Computed values

Formula; Space group; Method; Computed bandgap energy [eV]
Ta-Rh-Al compound TaRh₂Al; I4/mmm, No. 139; HSEsol; 0.00
SrLaAsS; R3m, No. 160; HSE06 hybrid DFT; 1.30